First-principles data

[r²SCAN+rVV10] Sc2OS (space group #194), (10-10)-oriented surface: surface energy = 1.37 J/m²
[HSE06 hybrid DFT] Rb5PdO2Te (space group P4/mmm): theoretical least direct gap = 1.79 eV
[r²SCAN+DMFT at 600 K with no U on the anions, paramagnetic, from the conductivity under 0.5 eV] TiScN2 (space group #166): plasma energy of the conductivity under 0.5 eV by DMFT = 5.57 eV
[r²SCANh] cubic HfSrO3: formation energy = -3.63 eV per atom [measured: HfSrO3 (monoclinic): formation enthalpy -1827 kJ/mol]
[HSE06 with spin-orbit coupling where it matters, over all directions] AlSi4C4N (space group #160): mean electron effective mass = 0.46 electron masses
[a model fitted to full electron-phonon transport (PBEsol, on bands fitted to HSE06's)] hexagonal La2O3, carriers: electrons (remark: not converged): best power factor with electrons, as a mean over directions, by a model fitted to full matrix elements = 4.1 μW/(cm K²)
[r2SCAN meta-GGA] Lu2Sc4SiS5 (space group Cm): bulk modulus = 96 GPa
[phonons at Γ and the response to a field (r²SCAN)] Bi6TeO12 (space group R-3), temperature: 900, bands: hse06, carriers: electrons, doping: 19: static permittivity, as AMSET was given it = 25.9, polar phonon's effective energy = 50 meV
[r²SCAN+rVV10] SnPbLi2Te3 (space group #166): volume = 28.7 Å³ per atom
[an optimally tuned hybrid (PBE-based)] Cd2Zn3InGa4As5S5 (space group Pmm2): tuned share of exact exchange at short range = 28.8 %, spread of the Wannier function that it's tuned on = 3.49 Å²
[r2SCAN meta-GGA] Al6Ba3Si2O16 (space group #1): density = 3.64 g/cm³, energy above competing phases = 37 meV/atom, cohesive energy = 6.31 eV/atom
[r²SCAN with the gap of HSE06, with independent particles] AlBaLiTe3 (space group #63): film's extinction coefficient k at 532 nm = 0.10, film's refractive index n at 532 nm = 2.83
[PBEsol, for the best-conducting or the mean polarisation] B2 InPd, wavelength: 633, thickness: 10 (remark: above a zero of ε1 at 3.54 eV that is too damped to count): energy of the lowest plasmon for the best-conducting or the mean polarisation = 11.20 eV
[r²SCAN+rVV10] Al4Zn4Sb3AsTe4 (space group #6): net magnetic moment = 0.00 μB per atom
[RPBE] Ti3ON (space group R-3), compare: mixture: volume in RPBE = 11.54 Å³ per atom, formation energy in RPBE = -1.613 eV per atom
[r²SCAN+rVV10] ordered Hf0.5Ti0.5OS (space group #4): formation energy = -2.60 eV per atom
[r2SCAN meta-GGA] Co3Zr2YSb2Te (space group #156): volume = 19.3 Å³ per atom
[HSE06 hybrid DFT] CuSiP (space group #160): net magnetic moment = 0.00 μB per atom
[r2SCAN meta-GGA] Li2BC (space group #187): volume = 10.0 Å³ per atom
[r²SCAN+rVV10] GeAs2 (space group Pnma): formation energy = 0.04 eV per atom
[r2SCAN meta-GGA] Co8Hf (space group #139): formation energy = -0.01 eV per atom
[TASK] LiYGe2Se4 (space group Cm): theoretical excess of the least direct gap over the band gap in TASK = 0.00 eV
[r2SCAN meta-GGA] Ni4MnDy (space group #216) (remark: 4f moments left out): net magnetic moment = 0.94 μB per atom
[at 0 K, r²SCAN] wurtsalt ZnZrN2 (space group P3m1): largest clamped Pockels coefficient r = 3.21 pm/V, largest clamped n³r over the permittivity along the field = 2.20 pm/V, clamped n³r in the best direction = 74.8 pm/V